First-principles data

When Co3RuNi4Si4 [P-1] ((100) plane strained biaxially by +2%, remaining dimensions unchanged) is calculated with r2SCAN, the DOS within ~0.4 eV of E_F is 0.806 states/eV per atom, the elastic strain energy is 13.84 meV atom⁻¹ and the mean in-plane normal stress in the tension-positive convention is 9.617 GPa.
When Hf3ZrSe3Te5 [P3m1] (at 4 GPa) is calculated with optPBE-vdW, the DOS within ~0.4 eV of E_F is 0.277 states/eV per atom.
We ran r2SCAN on Pt2PdNi4 [R3m] (no spin) and found that its DOS within ~0.4 eV of E_F is 1.935 states/eV per atom.
We ran N12 on Mg5Ir6Al [Immm] and found that its DOS within ~0.4 eV of E_F is 0.712 states/eV per atom.
When Sn3Ti2Se7Te3 [P3m1] is calculated with r2SCAN+rVV10, the DOS within ~0.4 eV of E_F is 0.324 states/eV per atom.
When Sc6Ru4CuAu [I4/mmm] (+1.5% shear strain between [100] and [001]) is calculated with PBEsol, the DOS within ~0.4 eV of E_F is 0.492 states/eV per atom, the elastic strain energy is 0.655 meV atom⁻¹ and the shearing stress is 0.835 GPa.
We ran r2SCAN on HfMn2AsP [I4mm] and found that its DOS within ~0.4 eV of E_F is 0.730 states/eV per atom and its E − E(P4/mmm ordering) is -7.125 meV atom⁻¹.
We ran PBEsol on Sc2Hf5ZrN8 [I4/mmm] (biaxially strained by -1% in the (110) plane) and found that its DOS within ~0.4 eV of E_F is 0.278 states/eV per atom, its elastic strain energy is 4.939 meV atom⁻¹ and its mean in-plane normal stress in the tension-positive convention is -7.000 GPa.
We ran HSE03 on NbW2Mo8 [C2/m] and found that its DOS within ~0.4 eV of E_F is 0.433 states/eV per atom.
When Fe5PdNi6 [Cmmm] (uniaxial strain ε = -1.5% along [100]) is calculated with r2SCAN, the DOS within ~0.4 eV of E_F is 0.652 states/eV per atom, the near-E_F spin polarization is -57.05 % and the max. atomic spin moment m_s is 3.013 μB.
We ran LDA on ordered Hf0.5Ti1.5Sn [P3m1] and found that its DOS within ~0.4 eV of E_F is 0.917 states/eV per atom.
When MnFe14Al [Cmmm] is calculated with r2SCAN, the DOS within ~0.4 eV of E_F is 0.728 states/eV per atom, the near-E_F spin polarization is -13.81 % and the max. atomic spin moment m_s is 2.588 μB.
When Mo3InO9 [P6mm] is calculated with MVS, the DOS within ~0.4 eV of E_F is 0.212 states/eV per atom, the near-E_F spin polarization is 59.91 % and the max. atomic spin moment m_s is 0.342 μB.
When LaMn2Si2N [Cmmm] is calculated with r2SCAN-L, the DOS within ~0.4 eV of E_F is 0.560 states/eV per atom and the max. atomic spin moment m_s is 2.304 μB.
When Sc3Hf2TiIr6 [Cmmm] is calculated with HSE06, the DOS within ~0.4 eV of E_F is 0.353 states/eV per atom.
When TiNb3Co7Cu [R3m] is calculated with r2SCAN, the DOS within ~0.4 eV of E_F is 1.315 states/eV per atom.
When Ba5Ga5Sn [P-6m2] (biaxially strained by +2.4% in the (0001) plane) is calculated with HSE06, the DOS within ~0.4 eV of E_F is 0.333 states/eV per atom, the elastic strain energy is 8.048 meV atom⁻¹ and the mean in-plane normal stress in the tension-positive convention is 0.486 GPa.
When MnFe3B4 [C2/c] is calculated with PBEsol, the DOS within ~0.4 eV of E_F is 0.664 states/eV per atom, the near-E_F spin polarization is -37.81 %, the max. atomic spin moment m_s is 1.585 μB and the E − E(Pmm2 ordering) is -3.982 meV atom⁻¹.
We ran rVV10 on Ti6NbAl5 [Cmmm] (biaxially strained by +2.4% in the (010) plane) and found that its DOS within ~0.4 eV of E_F is 0.934 states/eV per atom.
When Ru2In3Pb [Fmmm] is calculated with HSE03+SOC, the DOS within ~0.4 eV of E_F is 0.457 states/eV per atom.
We ran PBEsol on CsMnOsO6 [P-31m] and found that its DOS within ~0.4 eV of E_F is 0.401 states/eV per atom, its near-E_F spin polarization is 17.23 % and its max. atomic spin moment m_s is 1.550 μB.
We ran GAM on LuIn2 [P6/mmm] and found that its DOS within ~0.4 eV of E_F is 0.443 states/eV per atom.
We ran PBEsol on HfZrTi2Ni4Si4 [Cm] (+1.6% uniaxial strain along [100]) and found that its DOS within ~0.4 eV of E_F is 0.701 states/eV per atom, its elastic strain energy is 0.618 meV atom⁻¹ and its tension-positive uniaxial stress is 1.215 GPa.
We ran r2SCAN on NaCa3Ta2O9 [P-3m1] (on the lattice of NaBa3Ta2O9) and found that its DOS within ~0.4 eV of E_F is 0.543 states/eV per atom.
When Ca3Ni7SiGe [R-3m] (R-3m chemical order, 0% hetero-pairs) is calculated with PBEsol, the DOS within ~0.4 eV of E_F is 0.588 states/eV per atom and the E − E(R3m ordering) is -3.087 meV atom⁻¹.
We ran r2SCAN on LaCoSn4 [Cmcm] (same cell size and shape as LaCoIn4) and found that its DOS within ~0.4 eV of E_F is 0.545 states/eV per atom.
When YGa12 [Fm-3m] is calculated with optB86b-vdW, the DOS within ~0.4 eV of E_F is 0.225 states/eV per atom.
When Co6LiZnGa4 [I4/mmm] (biaxially strained by +1% in the (100) plane) is calculated with SG4, the DOS within ~0.4 eV of E_F is 0.920 states/eV per atom.
We ran HSE06 on Lu2AsTe [P-6m2] and found that its DOS within ~0.4 eV of E_F is 0.341 states/eV per atom.
When VFe4AlSi2 [R3m] is calculated with PBEsol, the DOS within ~0.4 eV of E_F is 0.493 states/eV per atom.
When Ir2CoPdSi2 [P3m1] (same cell size and shape as Ir2CoNiSi2) is calculated with r2SCAN, the DOS within ~0.4 eV of E_F is 0.439 states/eV per atom, the near-E_F spin polarization is -16.97 % and the max. atomic spin moment m_s is 1.413 μB.
When Pt5Ga3 [Pbam] is calculated with HSE06, the DOS within ~0.4 eV of E_F is 0.232 states/eV per atom.